Computed values

crystal & symmetry & system & method & remark & result & experiment \\
\hline
Hg$_2$Zn$_2$Se$_3$Te & C2 & - & r²SCAN & - & mean atomic volume 27.3 Å^3/atom & - \\
MgLa$_2$SnO$_6$ & R$\bar{3}$ & uniaxial strain ∥ [0001]: +1.6% & HSE & - & mean atomic volume 13.0 Å^3/atom & - \\
Ca$_2$ZnTe$_2$S & Immm & - & WC & - & mean atomic volume 26.5 Å^3/atom & - \\
SnGeO$_4$ & Pmmm & uniaxial strain ∥ [100]: +1.5% & optB86b-vdW & - & calculated minimum vertical band gap 0.918 eV & - \\
Cu$_5$As & Cmmm & - & HSE & - & mean atomic volume 12.7 Å^3/atom & - \\
TiIrCu & Cmcm & on the lattice of ZrIrCu & LDA & - & density of electronic states g(E) within roughly 0.2 eV on either side of the Fermi level 0.739 states/eV per atom & - \\
ScAlB4 & P6/mmm & 1 + 1 superlattice & r²SCAN+D3(BJ) & - & density of electronic states g(E) within roughly 0.4 eV on either side of the Fermi level 0.175 states/eV per atom; Drude plasma energy ħω_p averaged over directions 5.925 eV; ω$_p$ (basal plane) 5.159 eV; ω$_p$ ∥ c 7.216 eV; mean ρ$_0$ × λ over crystal directions 11.86 10⁻¹⁶ Ω m²; ρλ perpendicular to the c-axis 15.61 10⁻¹⁶ Ω m² & - \\
rhombohedral graphite (carbon) & R$\bar{3}$m & - & r²SCAN+rVV10 & without LO-TO splitting & highest-frequency Γ mode without LO–TO splitting 1590 cm⁻¹ & C (diamond, Fd-3m): highest zone-centre phonon 1332 cm⁻¹ (single crystal, Raman) \\
SrMgAl$_4$ & P6/mmm & - & MS1 & - & density of electronic states g(E) within roughly 0.2 eV on either side of the Fermi level 0.395 states/eV per atom & - \\
PtCuGa$_4$ & P4/mmm & - & r²SCAN & - & calculated electronic band gap 0.00 eV & - \\
ZrAgAl & P$\bar{6}$m2 & - & r²SCAN & - & lattice parameter a 4.506 Å; unit-cell parameter c 3.180 Å; crystal density 6.715 g cm⁻³; mean nearest-neighbour (NN) spacing 2.750 Å & - \\
Nb5Ga & Cmmm & - & HSE & - & enthalpy of formation -0.17 eV/atom & - \\
Ba2RhPd & R3m & +2.25% uniaxial strain along [1-100] & GGA-PBEsol & - & softest optical mode frequency at q = 0 (negative if unstable) 49.48 cm⁻¹ & - \\
Ga$_4$P$_3$As & P3m1 & - & HSE & - & calculated electronic band gap 1.75 eV & GaP0.75As0.25 (alloy, F-43m): band gap 2.12 eV (300 K, indirect, single-crystal epitaxial film, optical measurement) \\
scandium digermanide (ScGe$_2$) & Cmcm & - & r²SCAN+D3(BJ) & - & density of electronic states g(E) within roughly 0.2 eV on either side of the Fermi level 0.368 states/eV per atom & - \\
Ba$_3$As$_2$P$_4$N$_8$O$_6$ & P$\bar{1}$ & uniaxial strain ∥ [001]: +2.4% & rev-vdW-DF2 & - & calculated minimum vertical band gap 3.142 eV & - \\